First-principles data

* A15 Mo3Ir: PET-OMAD-S (machine-learned potential) longitudinal wave speed c_L in a polycrystal 5.589 km s⁻¹, speed of sound (shear waves, polycrystal) 2.739 km s⁻¹, elastic Debye temperature θ_D 370.9 K; vs experiment: Debye temperature = 452 K (A15)
* PdAu4Sn (#12), +0.75% biaxial strain in the (010) plane: HSE06 (remark: without LO-TO splitting) highest phonon wavenumber at q = 0 (without LO–TO splitting) 141 cm⁻¹
* SrScGa (#129), on the lattice of SrScSn: PBEsol c-axis resistivity–mean free path product 60.91 10⁻¹⁶ Ω m²
* CaMgZn2Al2 (#164): WC V/N 19 Å^3/atom
* hafnium monosulfide (#109), -3% biaxial strain in the (001) plane: PBEsol (remark: without LO-TO splitting) highest phonon wavenumber at q = 0 (without LO–TO splitting) 370 cm⁻¹
* ordered Mg0.2Hg0.6Zn0.2Te (#160): PBE0 calculated minimum vertical band gap 1.102 eV
* ordered RbAgSe0.5Te0.5 (#187): r2SCAN lowest Γ-point phonon frequency excluding acoustic modes (imaginary reported as negative) 39.42 cm⁻¹
* ordered Si0.3Ge0.7 (#160), -2% biaxial strain in the (0001) plane: r2SCAN (remark: without LO-TO splitting) highest phonon wavenumber at q = 0 (without LO–TO splitting) 499 cm⁻¹